First-principles data

[LDA] tetragonal MgNiAu₆ (P4/mmm, tetragonal): density of states within about 0.4 eV of the Fermi level = 0.501 states/eV per atom
[r2SCAN+D3(BJ)-ATM] tetragonal ScCuOS(100) surface (P4/nmm, tetragonal), 10.8 Å film (remark: doubtful: the cells may differ in a second way, such as a distortion that only some of them made, so their differences needn't come from the stated change): surface energy = 1.0 J/m²
[BEEF-vdW] fluorite-type cobalt disilicide (Fm3̄m, cubic), Mg substitutional on Si, 1 in 16: substitution energy = 1.3 eV
[LDA] hexagonal Zr₂BTe (P6₃/mmc, hexagonal): density of states within about 0.2 eV of the Fermi level = 0.529 states/eV per atom